First-principles data

According to DFT-r2SCAN, orthorhombic Y3SiSe2 [Immm] has a bulk modulus K of 76 GPa. At the DFT-HSE06 level, tetragonal HgCuAgSiTe4 [I-4] shows a theoretical direct band gap of 1.09 eV. According to strained cells' levels (r2SCAN, without spin-orbit coupling), monoclinic VLaN3 [P21/c] (temperature: 900, bands: hse06, carriers: electrons, doping: 19) has a conduction-band deformation potential of 2.1 eV. According to r2SCAN+rVV10, the (101) surface of CaBi4S7 [C2/m] has a surface energy γ of 0.47 J/m2. At the Boltzmann equation in the hybrid HSE06 level, tetragonal ZnBeGe2Sb4 [I-42m] shows a wave-like tunneling fraction of κL at 300 K from the Boltzmann transport equation with HSE06 of 0.26 % and a mean relative phonon linewidth at 300 K (BTE, HSE06) of 0.50 %. According to DFT-r2SCAN, orthorhombic Cu3Pd4La2 [Cmce] has a total magnetic moment per atom of 0.00 μB per atom. According to r2SCAN+rVV10, monoclinic Sb4As3S [Pm] has a total magnetic moment per atom of 0.00 μB per atom. At the DFT-r2SCAN level, Sc3AlO6 [Cmc21] shows a ρ_calc of 3.94 g/cc, a decomposition energy (negative if stable) of 73 meV per atom and a cohesive energy of 6.92 eV per atom. At the Boltzmann equation in PET-MAD, on a structure that the potential relaxed and DFT didn't level, layered lithium niobite (temperature: 300) shows a mean LTC at 300 K (phonon Boltzmann equation, machine-learned force field) of 13.45 W/(m K), a κL along the highest-κL direction (BTE, MLIP, 300 K) of 17.64 W/(m K), a κL along the lowest-κ direction at 300 K (MLIP, BTE) of 5.07 W/(m K), an anisotropy factor κ_lat(max)/κ_lat(min) at T = 300 K from the BTE with MLIP force constants of 3.48, a mean lattice contribution to the thermal conductivity at 300 K with all elements monoisotopic (Boltzmann equation, machine-learnt potential) of 13.53 W/(m K) and an average phonon linewidth-to-frequency ratio at 300 K from the Boltzmann transport equation with a machine-learned interatomic potential of 2.34 %. At the DFT-r2SCAN level, a tetragonal SnBaK2Te4(1 0 1) slab [I-42m] shows a surface energy γ of 0.31 J/m2. At the r2SCAN+rVV10 level, KHgAs [P63/mmc] shows a shear modulus G of 20 GPa and an elastic modulus (E) of 49 GPa. At the DFT-r2SCAN level, orthorhombic CrTiAs2 [Pmma] shows a volume per atom of 17.4 Å³ per atom.